First-principles data

Crystal  Symmetry  Functional  Result
W4MoO12  No. 1  r2SCAN+U  density 7.99 g/cm³; energy above competing phases 127 meV/atom
CaYMg  No. 129  r²SCAN  density 2.60 g/cm³; energy above competing phases 26 meV/atom; cohesive energy 2.69 eV/atom; states at Fermi level 0.88 per eV per atom
RbNa7Co2O6  No. 12  r2SCAN+U  density 3.06 g/cm³; energy above competing phases -5 meV/atom
Cu2InAlS4  No. 82  r²SCAN  density 4.18 g/cm³; energy above competing phases 5 meV/atom; cohesive energy 4.00 eV/atom